Calculated properties

crystal	space group	system	method	remark	engineering shear strain γ at the ideal shear strength [%]
ruthenium metal (Ru)	Fm-3m, #225	sheared along [1-10] on (111), cell otherwise free to relax	DFT (PBEsol)	not checked against measurements; in r2SCAN an instability sets in before the peak	21